Computed values

According to RPBE//rev-vdW-DF2, SiBr2I2* dissociation to SiBr2I* + I* over Si-terminated TiSi(210) (lattice constants b < c < a) (remark: not checked against measurements; an adsorbate has partly split) has an energy of reaction with all species adsorbed separately of -0.83 eV.
According to r2SCAN+rVV10, non-polar orthorhombic (Pbcn) HfO2 with Si on 6.25% of the cation sites and Sn on 6.25% of the cation sites (stress-free, one quasi-random Hf28Si2Sn2O64 cell) has an average AIM (Bader) charge of Si of 3.31 e, an average AIM (Bader) charge of Hf of 2.74 e, an average AIM (Bader) charge of Sn of 2.62 e and an average AIM (Bader) charge of O of -1.38 e.
According to r²SCAN, an extra Co atom in amorphous SiOₓ with x = 1.5 (charge 0, mean over cells) (remark: the glass is a bond-switching model) has a total spin moment at the transition state (TS) of the hop of 1 μB, a nearest-neighbour distance of Co at the migration saddle point of 1.99 Å and a strain energy of the glass at the transition state of migration of 0.55 eV.
At the HSE06 level, interstitial O near the interface of amorphous HfO2 on amorphous Al2O3 (1.7 Å into the amorphous Al2O3 from interface 1, bonded to 2 Al + 1 Hf at charge +2, bonded to 3 Al at charge -2) (remark: one site in one model; a metastable level; includes a wider rearrangement of the stack; its depth differs with its charge; this method missed its lab check; includes rebonding) shows a Franck–Condon (vertical) transition level from charge -1 to -2, above E_v of a-HfO2 of 4.49 eV, a structural relaxation energy after vertical charging, q = -1 to q = -2 of 2.82 eV, a Franck–Condon (vertical) transition level from charge -2 to -1, above E_v of a-HfO2 of 0.18 eV, a structural relaxation energy after vertical charging, q = -2 to q = -1 of 1.48 eV and a ΔQ = (Σ m_i ΔR_i²)^½ between charge states -1 and -2 of 23.5 amu^½ Å.
At the HSE06 level, a substitutional Sb impurity at the Zn site in ZnInGaO4 (indium gallium zinc oxide) [R3m, No. 160] (ordered cell, defect charge +2, 1 unpaired spin) (remark: its small supercell probably lowers the symmetry) shows a separation between antimony and its 5th closest neighboring oxygen atom of 2.29 Å and a bond-stretching force constant k between Sb and its 5th closest O atom of -1.0 eV/Å².
According to r²SCAN, an O vacancy with added 2 H near the interface of SiO2 on the polar faces of 4H-SiC (d = 0.7 Å into a-SiO2 from interface 2, 4H-SiC(000-1) C face / a-SiO2) (remark: one site in one model; a metastable level in HSE06; the passivant doesn't stay bonded at the defect; its depth differs with its charge; the same calculation in HSE06 missed its lab check) has an E_t − E_v (+2/+1), 4H-SiC of 1.20 eV.
According to transition-state theory with Eckart tunneling on PW6B95-D3(BJ)//ωB97X-D3(BJ), the gas-phase protolysis Cu(P(CH3)3)Cp + HCl → Cu(P(CH3)3)Cl + CpH (remark: the same calculation in ωB97M-V missed its lab check on rates) has a log₁₀ of the rate coefficient in cm³ molecule⁻¹ s⁻¹ at 100 °C in the high-pressure limit of -14.5, a log₁₀ of the rate coefficient in cm³ molecule⁻¹ s⁻¹ at 200 °C in the high-pressure limit of -14.3, a log₁₀ of the rate coefficient in cm³ molecule⁻¹ s⁻¹ at 300 °C in the high-pressure limit of -14.2 and a log₁₀ of the rate coefficient in cm³ molecule⁻¹ s⁻¹ at 400 °C in the high-pressure limit of -14.1.
At the PBEsol level, the band of the torsion of OH bonded to Hf (mixed with the Hf-O stretch of OH bonded to Hf; motion of the slab's own bonds; 2 modes per cell) at the reacting site before the step O-H* + MoF6 → O-MoF5* + HF on hydroxylated monoclinic HfO2(-111), with 2.3 terminal OH and 2.3 bridging OH per nm² (1.3 nm² cell) (remark: not checked against measurements; other bonds also changed, which the equation doesn't show; less sure, as it couples to atoms that were held; rough, from few k-points) shows an I_IR per cell (in-plane, x + y) of 270 km/mol.